DFT results

Task: estimate the DFT (PBEsol) result for CoPt2RuSi4 [Pm] (P = 3 GPa).
Answer: calculated E_gap 0.00 eV

Task: estimate the r2SCAN+rVV10 result for double perovskite ScPb2SbO6.
Answer: average electron effective mass 0.31 m₀

Task: estimate the LDA (VWN) result for La2Cu2In [P4/mbm].
Answer: calculated E_gap 0.00 eV

Task: estimate the DFT (PBE) result for SbGaP2 [P3m1].
Answer: DOS near EF (about ±0.2 eV) 0.369 states/eV per atom

Task: estimate the HSE06@PBE result for pyrochlore cadmium pyroantimonate (-3% (001) biaxial strain, out-of-plane dimension fixed).
Answer: calculated E_gap 2.30 eV

Q: What does PBE+U give for melilite-type Ba2FeGe2O7?
A: The net magnetic moment μ is 0.00 μB/atom.

Task: estimate the MACE-MPA-0 (machine-learned potential) result for SrAl2ZrO6 [I-42m] (P = 10 GPa).
Answer: volume per atom 10.0 Å^3/atom

Q: What does PET-OMat-S (machine-learned potential) give for K5AgS3 [P-62m] (remark: without LO-TO splitting)?
A: The highest phonon wavenumber at q = 0 (without LO–TO splitting) is 245 1/cm.

Q: What does PET-OMat-S (machine-learned potential) give for CdZn2SeTe2 [Cm] (+2.4% (010) biaxial strain, out-of-plane dimension fixed)?
A: The energy difference ΔE with respect to the unstrained lattice is 10.24 meV per atom and the mean in-plane stress σ∥ (positive = tensile) is 2.191 GPa.

Q: What does DFT (PBE) give for ordered Cr2CoP2.75As0.25 [Pm]?
A: The volume per atom is 12.2 Å^3/atom.

Q: What does DFT-LDA give for Mg5S4Te [I4/m]?
A: The calculated direct band gap is 1.885 eV.

Q: What does DFT (PBEsol) give for rock-salt RbBr [Fm-3m] (+2% biaxial strain in the (001) plane)?
A: The average electron effective mass is 0.37 m₀.